Relaxed structures from a DFT study of the reaction C7H5O2* → C7H5O* + O* at a full inhibitor layer of benzoic acid (bound by PhCOOH → C7H5O2* + ½ H2; 5.6 per nm²) on bare TiN(100)

They can include metastable forms and reference structures, such as a clean host or a free molecule. Learned potentials proposed many of the starting structures, and made any amorphous part.

A slab (C70H50N80O20Ti80), relaxed in r2SCAN+rVV10 with the first 80 atoms held:
300
Lattice="13.3585 0 0 0 13.3585 0 0 0 30" pbc="T T F"
N 0 0 6
N 6.679 0 6
Ti 4.676 0.668 6
Ti 11.355 0.668 6
N 2.672 1.336 6
N 9.351 1.336 6
Ti 0.668 2.004 6
Ti 7.347 2.004 6
N 5.343 2.672 6
N 12.023 2.672 6
Ti 3.34 3.34 6
Ti 10.019 3.34 6
N 1.336 4.008 6
N 8.015 4.008 6
Ti 6.011 4.676 6
Ti 12.691 4.676 6
N 4.008 5.343 6
N 10.687 5.343 6
Ti 2.004 6.011 6
Ti 8.683 6.011 6
N 0 6.679 6
N 6.679 6.679 6
Ti 4.676 7.347 6
Ti 11.355 7.347 6
N 2.672 8.015 6
N 9.351 8.015 6
Ti 0.668 8.683 6
Ti 7.347 8.683 6
N 5.343 9.351 6
N 12.023 9.351 6
Ti 3.34 10.019 6
Ti 10.019 10.019 6
N 1.336 10.687 6
N 8.015 10.687 6
Ti 6.011 11.355 6
Ti 12.691 11.355 6
N 4.008 12.023 6
N 10.687 12.023 6
Ti 2.004 12.691 6
Ti 8.683 12.691 6
Ti 0 0 8.112
Ti 6.679 0 8.112
N 4.676 0.668 8.112
N 11.355 0.668 8.112
Ti 2.672 1.336 8.112
Ti 9.351 1.336 8.112
N 0.668 2.004 8.112
N 7.347 2.004 8.112
Ti 5.343 2.672 8.112
Ti 12.023 2.672 8.112
N 3.34 3.34 8.112
N 10.019 3.34 8.112
Ti 1.336 4.008 8.112
Ti 8.015 4.008 8.112
N 6.011 4.676 8.112
N 12.691 4.676 8.112
Ti 4.008 5.343 8.112
Ti 10.687 5.343 8.112
N 2.004 6.011 8.112
N 8.683 6.011 8.112
Ti 0 6.679 8.112
Ti 6.679 6.679 8.112
N 4.676 7.347 8.112
N 11.355 7.347 8.112
Ti 2.672 8.015 8.112
Ti 9.351 8.015 8.112
N 0.668 8.683 8.112
N 7.347 8.683 8.112
Ti 5.343 9.351 8.112
Ti 12.023 9.351 8.112
N 3.34 10.019 8.112
N 10.019 10.019 8.112
Ti 1.336 10.687 8.112
Ti 8.015 10.687 8.112
N 6.011 11.355 8.112
N 12.691 11.355 8.112
Ti 4.008 12.023 8.112
Ti 10.687 12.023 8.112
N 2.004 12.691 8.112
N 8.683 12.691 8.112
Ti 4.672 0.661 10.223
Ti 11.354 0.663 10.218
N 2.671 1.334 10.243
Ti 0.668 2.002 10.212
Ti 7.346 2.009 10.231
N 12.019 2.673 10.236
Ti 3.34 3.342 10.229
Ti 10.014 3.344 10.229
Ti 6.012 4.672 10.23
Ti 12.692 4.68 10.212
Ti 2.008 6.008 10.221
Ti 8.692 6.011 10.226
N 0.004 6.684 10.237
Ti 4.683 7.342 10.236
Ti 11.356 7.358 10.217
N 9.353 8.022 10.247
Ti 0.669 8.686 10.23
Ti 7.348 8.679 10.221
Ti 3.346 10.004 10.232
Ti 10.02 10.037 10.228
N 1.334 10.68 10.247
Ti 6.004 11.359 10.229
Ti 12.685 11.354 10.239
Ti 2.003 12.679 10.218
Ti 8.674 12.698 10.233
N 6.674 0.004 10.262
N 9.349 1.338 10.254
N 5.341 2.669 10.255
N 1.337 4.006 10.263
N 8.017 4.011 10.256
N 4.009 5.341 10.25
N 10.691 5.346 10.266
N 6.685 6.674 10.261
N 2.675 8.009 10.267
N 5.348 9.348 10.261
N 12.021 9.357 10.268
N 8.01 10.691 10.253
N 4.004 12.014 10.265
N 10.685 12.03 10.263
N 0 13.355 10.259
N 0.669 2.003 12.236
N 12.689 4.678 12.236
N 11.357 7.363 12.246
N 2.004 12.678 12.239
N 4.642 0.651 12.292
N 11.381 0.68 12.282
Ti 2.68 1.341 12.343
N 7.367 2.018 12.304
Ti 12.006 2.665 12.329
N 10.026 3.35 12.349
N 5.994 4.66 12.298
N 1.981 5.994 12.287
N 8.723 6.028 12.296
Ti 0.021 6.697 12.33
N 4.712 7.348 12.312
N 0.668 8.679 12.347
N 7.367 8.659 12.283
N 3.364 9.975 12.297
N 10 10.061 12.29
Ti 1.316 10.659 12.345
N 5.984 11.38 12.299
N 8.649 12.691 12.303
Ti 0.024 0.004 12.381
Ti 6.647 0.014 12.381
Ti 9.342 1.339 12.363
Ti 5.344 2.676 12.365
N 3.327 3.335 12.353
Ti 1.304 3.989 12.392
Ti 8.039 4.014 12.366
Ti 3.995 5.327 12.355
Ti 10.725 5.367 12.398
Ti 6.69 6.657 12.378
Ti 2.702 7.997 12.389
Ti 9.348 8.021 12.352
Ti 5.37 9.338 12.379
Ti 11.995 9.362 12.398
Ti 8.011 10.71 12.356
N 12.686 11.361 12.369
Ti 3.98 11.997 12.389
Ti 10.69 12.048 12.384
O 2.419 1.193 14.322
O 12.239 2.781 14.292
O 3.834 5.592 14.345
O 13.153 6.601 14.293
O 9.587 8.212 14.333
O 1.62 10.742 14.307
O 0.411 0.19 14.397
O 6.437 0.338 14.417
O 9.499 1.046 14.367
O 5.479 2.377 14.379
O 0.871 3.808 14.435
O 7.919 4.329 14.374
O 11.14 5.62 14.449
O 6.878 6.326 14.417
O 11.579 9.241 14.45
O 5.733 9.493 14.395
O 7.702 10.583 14.355
O 3.617 11.762 14.449
O 10.517 12.396 14.414
O 2.889 7.634 14.455
C 1.435 0.698 14.95
C 9.99 0.045 14.969
C 5.943 1.362 14.978
C 13.182 3.311 14.954
C 7.421 5.327 14.974
C 12.161 6.177 14.96
C 3.359 6.582 14.978
C 10.521 8.781 14.977
C 6.72 10.055 14.957
C 2.612 11.184 14.96
H 0.707 9.866 16.23
H 11.051 2.442 16.306
H 3.639 4.324 16.337
H 0.811 7.334 16.303
C 1.512 0.731 16.424
H 3.329 1.852 16.437
C 12.996 3.316 16.419
C 12.267 6.363 16.423
H 8.476 7.805 16.377
C 10.335 8.856 16.447
C 6.74 10.113 16.437
C 2.5 11.005 16.428
C 9.929 0.077 16.452
C 5.901 1.394 16.464
H 8.499 1.661 16.483
H 9.024 3.811 16.488
C 7.49 5.3 16.459
C 3.374 6.439 16.459
H 8.439 11.405 16.511
H 5.654 3.514 16.558
H 5.066 8.824 16.634
H 5.982 6.789 16.711
H 11.317 11.841 16.696
H 6.186 12.656 16.661
H 13.048 13.021 16.677
H 1.506 4.245 16.8
H 10.379 5.476 16.811
H 12.183 9.856 16.814
H 3.049 8.509 16.871
C 1.403 10.307 16.933
H 4.254 12.114 16.888
C 2.578 1.373 17.049
C 11.822 2.808 16.969
C 3.537 5.168 17.008
C 0.037 6.975 16.967
C 9.208 8.268 17.022
C 9.089 0.987 17.087
C 5.752 2.606 17.134
C 8.386 4.442 17.095
C 7.7 10.878 17.096
C 0.512 0.139 17.189
C 6.025 0.221 17.195
C 6.659 6.118 17.219
C 5.802 9.402 17.172
C 10.7 12.563 17.212
C 0.62 3.831 17.253
C 11.251 5.924 17.26
C 3.223 7.534 17.301
C 11.296 9.438 17.268
C 3.426 11.559 17.299
C 11.667 2.788 18.343
C 0.14 7.106 18.341
C 1.238 10.18 18.301
C 2.641 1.404 18.431
C 3.518 4.997 18.382
C 9.044 8.282 18.394
C 9.012 1.013 18.47
C 5.757 2.637 18.521
C 8.471 4.432 18.478
C 7.697 10.945 18.478
C 0.581 0.179 18.57
C 5.965 0.247 18.58
C 0.457 3.813 18.626
C 6.713 6.067 18.604
C 11.356 6.07 18.63
C 5.815 9.455 18.557
C 11.119 9.452 18.643
C 10.655 12.624 18.596
C 3.264 7.364 18.678
H 0.391 9.633 18.687
C 3.261 11.425 18.67
H 10.77 2.382 18.775
H 3.577 4.001 18.794
H 1.014 7.561 18.771
H 8.166 7.838 18.831
H 3.465 1.898 18.92
H 8.343 1.709 18.952
H 5.687 3.586 19.03
H 9.202 3.8 18.964
H 8.442 11.538 18.984
H 5.082 8.9 19.124
H 6.058 12.684 19.135
C 9.807 0.163 19.229
C 1.65 0.806 19.193
C 5.847 1.456 19.247
C 12.663 3.277 19.175
C 7.631 5.237 19.236
C 3.398 6.094 19.222
H 6.056 6.7 19.186
C 12.488 6.655 19.174
C 9.99 8.884 19.208
C 6.755 10.235 19.211
C 2.167 10.737 19.173
H 11.257 11.946 19.184
H 13.154 13.087 19.163
H 1.228 4.223 19.265
H 10.551 5.734 19.269
H 3.126 8.224 19.321
H 11.875 9.888 19.284
H 3.977 11.88 19.343
H 12.58 6.766 20.25
H 2.027 10.648 20.245
H 9.763 0.199 20.313
H 1.704 0.839 20.276
H 5.83 1.482 20.332
H 12.53 3.254 20.252
H 7.693 5.221 20.319
H 3.389 5.959 20.299
H 9.855 8.894 20.285
H 6.766 10.28 20.296
